1. iridium adatom on silver (110): transition-state theory on RPBE with r²SCAN+rVV10's prefactor (remark: the same calculation in r2SCAN+rVV10 missed its lab check on barriers; the adatom is metastable, as it's lower once it enters or rearranges the surface; functionals disagree on its spin; the prefactor is assumed, and may be tenfold off) atomic exchange rate per path, adatom with surface atom, at 25 °C 4.2e+09 s⁻¹, atomic exchange rate per path, adatom with surface atom, at 100 °C 1.6e+10 s⁻¹, atomic exchange rate per path, adatom with surface atom, at 250 °C 7.5e+10 s⁻¹
2. Cu adatom on a pseudomorphic monolayer of Pd on Cu(111): transition-state theory on r²SCAN+rVV10 (remark: not checked against measurements; the adatom is metastable, as it's lower once it enters or rearranges the surface; the adatom is partly embedded, or the surface buckles under it; the added element's arrangement is assumed; the prefactor is assumed, and may be tenfold off) atomic exchange rate per path, adatom with surface atom, at 25 °C 0.0033 s⁻¹, atomic exchange rate per path, adatom with surface atom, at 100 °C 4.8 s⁻¹, atomic exchange rate per path, adatom with surface atom, at 250 °C 21000 s⁻¹, atomic exchange rate per path, adatom with surface atom, at 400 °C 2.4e+06 s⁻¹
3. isolated W adatom on Ru(0001) with 25% Au in the top layer: transition-state theory on RPBE with r²SCAN+rVV10's prefactor (remark: not checked against measurements; the added element's arrangement is assumed; the prefactor is assumed, and may be tenfold off) atomic exchange rate per path, adatom with surface atom, at 25 °C 2.8e-20 s⁻¹, atomic exchange rate per path, adatom with surface atom, at 100 °C 7.3e-14 s⁻¹, atomic exchange rate per path, adatom with surface atom, at 250 °C 1.5e-06 s⁻¹, atomic exchange rate per path, adatom with surface atom, at 400 °C 0.017 s⁻¹
4. a single Ta adatom on Al(100): transition-state theory on RPBE (remark: the same calculation in r2SCAN+rVV10 missed its lab check on barriers; the adatom is metastable, as it's lower once it enters or rearranges the surface; the prefactor is assumed, and may be tenfold off; only a scale, as the barrier is under 3 kT) atomic exchange rate per path, adatom with surface atom, at 250 °C 1.3e+12 s⁻¹, atomic exchange rate per path, adatom with surface atom, at 400 °C 2.6e+12 s⁻¹